DD-RSH-CAM predicts that a substitutional Rh impurity at the Hf site in HfO₂ (No. 137) (remark: this charge state isn't settled) has a closest rhodium–oxygen distance, charge state 0 of 1.92 Å, a Rh displacement from the ideal lattice site, charge state 0 of 0.34 Å, a closest rhodium–oxygen distance, charge state -1 of 1.99 Å, a Rh displacement from the ideal lattice site, charge state -1 of 0.34 Å, a closest rhodium–oxygen distance, charge state -2 of 2.21 Å and a Rh displacement from the ideal lattice site, charge state -2 of 0.02 Å.